DFT results

crystal & space group & theory & result \\
\hline
Y$_{2}$AlMoO$_{6}$ & P2$_{1}$/c & HSE06, on the structure from r²SCAN+U & clamped-ion dielectric permittivity ε(∞) 4.28 \\
V$_{2}$W$_{2}$O$_{11}$ & C2/m & r²SCAN+U & clamped-ion dielectric permittivity ε(∞) 5.38; lowest optic-mode frequency ω$_{opt}$,min 11 cm-1; highest zone-centre vibrational frequency including the LO shift 1068 cm-1; largest principal refractive index 2.49; maximum principal value of the tungsten Born effective charge tensor 10.97 e \\